{"compound": "tetragonal Zr₂PbSiO₈", "space_group": "I4̄", "method": "PBEsol", "me* [m_0]": 0.81}
{"compound": "tetragonal Hg₂BrI", "space_group": "I4mm", "system": "+3% (110) biaxial strain, out-of-plane dimension fixed", "method": "PBEsol", "me* [m_0]": 0.31}
{"compound": "rhombohedral lutetium titanium oxide (Lu₄Ti₃O₁₂)", "space_group": "R3̄", "method": "PBEsol", "me* [m_0]": 1.34}
{"compound": "orthorhombic HfZr₂GeO₈", "space_group": "Amm2", "method": "PBEsol", "me* [m_0]": 0.60}
{"compound": "cubic cesium lithium molybdenum sulfide (CsLiMoS₄)", "space_group": "F4̄3m", "method": "PBEsol", "me* [m_0]": 3.11}
{"compound": "Cs4BiNbCl12", "space_group": "P-3m1", "method": "PBE", "remark": "doubtful", "me* [m_0]": 4.48}
{"compound": "monoclinic SnGe₃Si₂N₈", "space_group": "Pm", "method": "PBEsol", "me* [m_0]": 0.31}
{"compound": "HgSO4", "space_group": "F-43m", "system": "at 8 GPa", "method": "PBE", "me* [m_0]": 0.47}
{"compound": "rhombohedral arsenic(III) iodide", "space_group": "R3̄", "system": "under an applied pressure of 1 GPa", "method": "r2SCAN+D3(BJ)", "remark": "doubtful", "me* [m_0]": 0.50}
{"compound": "tetragonal strontium hafnium titanium oxide (Sr₃HfTiO₇)", "space_group": "I4mm", "system": "(110)-plane biaxial strain: -2%", "method": "PBEsol", "me* [m_0]": 0.64}
{"compound": "tetragonal hafnium zirconium titanium sulfide (Hf₂ZrTiS₈)", "space_group": "P4̄2m", "method": "PBE", "remark": "doubtful", "me* [m_0]": 0.58}
{"compound": "half-Heusler TaFeSb", "system": "ε = +3% along [110], all other strain components zero", "method": "PBE", "me* [m_0]": 0.35}